First-principles data

When the C<sub>Si</sub>–Cl<sub>C</sub> center in 4H-SiC (C_h–Si_k site pair, total magnetization 1 μ_B (q = 0) and 0 μ_B (q = -1)) is calculated with DD-r²SCAN (remark: the same atoms are lower as another defect; depends on the cell's size; such values missed their lab check), the relaxation energy in charge state 0, from the equilibrium geometry of charge state -1 is 0.59 eV, the Huang–Rhys factor for lattice relaxation after the charge-state change -1 → 0, evaluated in charge state 0 is 9.3, the energy of the effective phonon mode at charge 0, 1D configuration coordinate for the 0/-1 transition is 59 meV, the relaxation energy in charge state -1, from the equilibrium geometry of charge state 0 is 0.47 eV, the Huang–Rhys factor for lattice relaxation after the charge-state change 0 → -1, evaluated in charge state -1 is 7.1 and the energy of the effective phonon mode at charge -1, 1D configuration coordinate for the 0/-1 transition is 61 meV.

We ran HISS on the Si<sub>Al</sub>–Vac<sub>Al</sub> center in wurtzite AlN (space group P6<sub>3</sub>mc) (spin magnetic moments of 2 and 3 μB in charge states +2 and +1, respectively, metastable in charge state +2) (remark: may be a broken-symmetry spin state; the spin is unsure; the pair isn't bound at some charges; such values missed their lab check) and found that its relaxation energy in charge state +2, from the equilibrium geometry of charge state +1 is 0.94 eV, its Huang–Rhys factor for lattice relaxation after the charge-state change +1 → +2, evaluated in charge state +2 is 14, its energy of the effective phonon mode at charge +2, 1D configuration coordinate for the +2/+1 transition is 61 meV, its relaxation energy in charge state +1, from the equilibrium geometry of charge state +2 is 0.88 eV, its Huang–Rhys factor for lattice relaxation after the charge-state change +2 → +1, evaluated in charge state +1 is 13 and its energy of the effective phonon mode at charge +1, 1D configuration coordinate for the +2/+1 transition is 63 meV.

We ran DD-r²SCAN on the F<sub>N</sub>–S<sub>N</sub> center in α-GaN (spin magnetic moments of 0 and 1 μB in charge states +3 and +2, respectively, metastable in charge state +3) (remark: one charge is never the lowest (negative U); the pair isn't bound at some charges; from an extrapolated curve; such values missed their lab check) and found that its relaxation energy in charge state +2, from the equilibrium geometry of charge state +3 is 1.36 eV.

When As<sub>Al</sub> in alpha-Al<sub>2</sub>O<sub>3</sub> (M<sub>tot</sub> = 0 μ_B at q = -2, M<sub>tot</sub> = 1 μ_B at q = -3) is calculated with HSE06 hybrid DFT (remark: one charge is never the lowest (negative U); such values missed their lab check), the relaxation energy in charge state -2, from the equilibrium geometry of charge state -3 is 2.03 eV, the Huang–Rhys factor for lattice relaxation after the charge-state change -3 → -2, evaluated in charge state -2 is 45, the energy of the effective phonon mode at charge -2, 1D configuration coordinate for the -2/-3 transition is 40 meV, the energy of the effective phonon mode at charge -3, 1D configuration coordinate for the -2/-3 transition is 38 meV and the spectral width of the emission at T = 0 K (h⁺ capture, initial q = -3) is 0.73 eV.

When Sr on Zr's site in monoclinic ZrO2 (space group P21/c) (net spin 2 μB at charge +2 and 1 μB at charge +1, in a metastable form at charge +1) is calculated with r2SCAN meta-GGA (remark: the same atoms are lower as another defect; one charge would lose its carrier to a band; from an extrapolated curve; such values missed their lab check), the relaxation energy in charge state +2, from the equilibrium geometry of charge state +1 is 0.38 eV and the Huang–Rhys factor for lattice relaxation after the charge-state change +1 → +2, evaluated in charge state +2 is 8.5.

When the Bi<sub>Si</sub>–Cl<sub>i</sub> center in diamond cubic Si (space group Fd-3m) (M<sub>tot</sub> = 0 μ_B at q = +2, M<sub>tot</sub> = 1 μ_B at q = +1) is calculated with r2SCAN meta-GGA (remark: one charge is never the lowest (negative U); the pair isn't bound at some charges; from an extrapolated curve; such values missed their lab check), the relaxation energy in charge state +1, from the equilibrium geometry of charge state +2 is 0.08 eV and the Huang–Rhys factor for lattice relaxation after the charge-state change +2 → +1, evaluated in charge state +1 is 6.2.

We ran HSE06 hybrid DFT on N<sub>O</sub> in HfZrO<sub>4</sub> (space group Pc) (O site, CN = 2 Hf + 1 Zr, ⟨d⟩ = 2.11 Å, M = 1 μB (q = 0) and 0 μB (q = -1), metastable geometry for q = -1) (remark: one charge is never the lowest (negative U); such values missed their lab check) and found that its relaxation energy in charge state 0, from the equilibrium geometry of charge state -1 is 1.22 eV, its Huang–Rhys factor for lattice relaxation after the charge-state change -1 → 0, evaluated in charge state 0 is 33, its energy of the effective phonon mode at charge 0, 1D configuration coordinate for the 0/-1 transition is 31 meV, its relaxation energy in charge state -1, from the equilibrium geometry of charge state 0 is 1.23 eV, its Huang–Rhys factor for lattice relaxation after the charge-state change 0 → -1, evaluated in charge state -1 is 32 and its energy of the effective phonon mode at charge -1, 1D configuration coordinate for the 0/-1 transition is 33 meV.

When the N<sub>O</sub>–N<sub>O</sub> center in monoclinic HfO<sub>2</sub> (space group P2<sub>1</sub>/c) (3-fold Hf-coordinated O site (mean distance 2.08 Å) and 3-fold Hf-coordinated O site (mean distance 2.08 Å), total magnetic moment 1 μB for q = +3 and 2 μB for q = +2, metastable configuration for q = +3) is calculated with HISS (remark: it has rearranged away from the named sites; the spin is unsure; such values missed their lab check), the relaxation energy in charge state +3, from the equilibrium geometry of charge state +2 is 1.46 eV, the Huang–Rhys factor for lattice relaxation after the charge-state change +2 → +3, evaluated in charge state +3 is 36, the energy of the effective phonon mode at charge +3, 1D configuration coordinate for the +3/+2 transition is 36 meV, the relaxation energy in charge state +2, from the equilibrium geometry of charge state +3 is 1.51 eV, the Huang–Rhys factor for lattice relaxation after the charge-state change +3 → +2, evaluated in charge state +2 is 37 and the energy of the effective phonon mode at charge +2, 1D configuration coordinate for the +3/+2 transition is 36 meV.

We ran DD-r²SCAN on Cl<sub>C</sub> in C (space group Fd-3m) (M<sub>tot</sub> = 2 μ_B at q = -1, M<sub>tot</sub> = 1 μ_B at q = -2) (remark: such values missed their lab check) and found that its relaxation energy in charge state -1, from the equilibrium geometry of charge state -2 is 0.18 eV, its Huang–Rhys factor for lattice relaxation after the charge-state change -2 → -1, evaluated in charge state -1 is 2.4, its energy of the effective phonon mode at charge -1, 1D configuration coordinate for the -1/-2 transition is 74 meV, its relaxation energy in charge state -2, from the equilibrium geometry of charge state -1 is 0.19 eV, its Huang–Rhys factor for lattice relaxation after the charge-state change -1 → -2, evaluated in charge state -2 is 2.5 and its energy of the effective phonon mode at charge -2, 1D configuration coordinate for the -1/-2 transition is 77 meV.

We ran HSE06 hybrid DFT on Mo<sub>Sn</sub> in tetragonal rutile SnO<sub>2</sub> (M<sub>tot</sub> = 0 μ_B at q = +2, M<sub>tot</sub> = 1 μ_B at q = +1) (remark: such values missed their lab check) and found that its relaxation energy in charge state +2, from the equilibrium geometry of charge state +1 is 0.86 eV, its Huang–Rhys factor for lattice relaxation after the charge-state change +1 → +2, evaluated in charge state +2 is 19, its energy of the effective phonon mode at charge +2, 1D configuration coordinate for the +2/+1 transition is 37 meV, its relaxation energy in charge state +1, from the equilibrium geometry of charge state +2 is 0.89 eV, its Huang–Rhys factor for lattice relaxation after the charge-state change +2 → +1, evaluated in charge state +1 is 20 and its energy of the effective phonon mode at charge +1, 1D configuration coordinate for the +2/+1 transition is 37 meV.

When the Vac<sub>Ge</sub>–O<sub>i</sub> center in zinc-blende SiGe (atomically ordered alloy, net magnetization 0 μB/cell (q = 0), 1 μB/cell (q = -1), metastable structure at q = -1) is calculated with r2SCAN meta-GGA (remark: such values missed their lab check), the relaxation energy in charge state 0, from the equilibrium geometry of charge state -1 is 0.11 eV, the Huang–Rhys factor for lattice relaxation after the charge-state change -1 → 0, evaluated in charge state 0 is 9.0, the energy of the effective phonon mode at charge 0, 1D configuration coordinate for the 0/-1 transition is 12 meV, the relaxation energy in charge state -1, from the equilibrium geometry of charge state 0 is 0.12 eV, the Huang–Rhys factor for lattice relaxation after the charge-state change 0 → -1, evaluated in charge state -1 is 9.4 and the energy of the effective phonon mode at charge -1, 1D configuration coordinate for the 0/-1 transition is 13 meV.

We ran HSE06 hybrid DFT on B<sub>N</sub> in h-BN (M<sub>tot</sub> = 0 μ_B at q = 0, M<sub>tot</sub> = 1 μ_B at q = -1) (remark: such values missed their lab check) and found that its relaxation energy in charge state 0, from the equilibrium geometry of charge state -1 is 0.40 eV, its Huang–Rhys factor for lattice relaxation after the charge-state change -1 → 0, evaluated in charge state 0 is 6.7, its energy of the effective phonon mode at charge 0, 1D configuration coordinate for the 0/-1 transition is 47 meV, its relaxation energy in charge state -1, from the equilibrium geometry of charge state 0 is 0.37 eV, its Huang–Rhys factor for lattice relaxation after the charge-state change 0 → -1, evaluated in charge state -1 is 6.4 and its energy of the effective phonon mode at charge -1, 1D configuration coordinate for the 0/-1 transition is 43 meV.

We ran r2SCAN meta-GGA on the Vac<sub>Si</sub>–H<sub>i</sub> center in β-Si<sub>3</sub>N<sub>4</sub> (spin magnetic moments of 0 and 1 μB in charge states -1 and -2, respectively, metastable in charge state -1) (remark: a lower electronic state was found; one charge is never the lowest (negative U); such values missed their lab check) and found that its relaxation energy in charge state -1, from the equilibrium geometry of charge state -2 is 0.29 eV, its Huang–Rhys factor for lattice relaxation after the charge-state change -2 → -1, evaluated in charge state -1 is 3.0, its energy of the effective phonon mode at charge -1, 1D configuration coordinate for the -1/-2 transition is 58 meV, its relaxation energy in charge state -2, from the equilibrium geometry of charge state -1 is 0.28 eV, its Huang–Rhys factor for lattice relaxation after the charge-state change -1 → -2, evaluated in charge state -2 is 2.9 and its energy of the effective phonon mode at charge -2, 1D configuration coordinate for the -1/-2 transition is 59 meV.

When Zr<sub>Ga</sub> in zinc-blende GaAs (space group F-43m) (M<sub>tot</sub> = 0 μ_B at q = +1, M<sub>tot</sub> = 1 μ_B at q = 0) is calculated with r2SCAN meta-GGA (remark: such values missed their lab check), the relaxation energy in charge state +1, from the equilibrium geometry of charge state 0 is 0.08 eV, the Huang–Rhys factor for lattice relaxation after the charge-state change 0 → +1, evaluated in charge state +1 is 3.9, the energy of the effective phonon mode at charge +1, 1D configuration coordinate for the +1/0 transition is 18 meV, the relaxation energy in charge state 0, from the equilibrium geometry of charge state +1 is 0.08 eV, the Huang–Rhys factor for lattice relaxation after the charge-state change +1 → 0, evaluated in charge state 0 is 3.8 and the energy of the effective phonon mode at charge 0, 1D configuration coordinate for the +1/0 transition is 18 meV.

When the Mo<sub>In</sub>–Vac<sub>In</sub> center in bixbyite In<sub>2</sub>O<sub>3</sub> (space group Ia-3) (on In bonded to 6 O at 2.19 Å on average and In bonded to 6 O at 2.19 Å on average, magnetization 1 μB per cell at charge +3 and 0 μB per cell at charge +2) is calculated with HSE06 hybrid DFT (remark: one charge is never the lowest (negative U); a lower electronic state was found; such values missed their lab check), the relaxation energy in charge state +3, from the equilibrium geometry of charge state +2 is 1.42 eV, the Huang–Rhys factor for lattice relaxation after the charge-state change +2 → +3, evaluated in charge state +3 is 42, the energy of the effective phonon mode at charge +3, 1D configuration coordinate for the +3/+2 transition is 31 meV, the relaxation energy in charge state +2, from the equilibrium geometry of charge state +3 is 1.43 eV, the Huang–Rhys factor for lattice relaxation after the charge-state change +3 → +2, evaluated in charge state +2 is 44 and the energy of the effective phonon mode at charge +2, 1D configuration coordinate for the +3/+2 transition is 30 meV.

We ran HSE06 hybrid DFT on Pb<sub>Zn</sub> in wurtzite ZnO (space group P6<sub>3</sub>mc) (M<sub>tot</sub> = 0 μ_B at q = +2, M<sub>tot</sub> = 1 μ_B at q = +1) (remark: such values missed their lab check) and found that its relaxation energy in charge state +2, from the equilibrium geometry of charge state +1 is 0.89 eV, its Huang–Rhys factor for lattice relaxation after the charge-state change +1 → +2, evaluated in charge state +2 is 18, its energy of the effective phonon mode at charge +2, 1D configuration coordinate for the +2/+1 transition is 46 meV, its relaxation energy in charge state +1, from the equilibrium geometry of charge state +2 is 0.84 eV, its Huang–Rhys factor for lattice relaxation after the charge-state change +2 → +1, evaluated in charge state +1 is 19 and its energy of the effective phonon mode at charge +1, 1D configuration coordinate for the +2/+1 transition is 40 meV.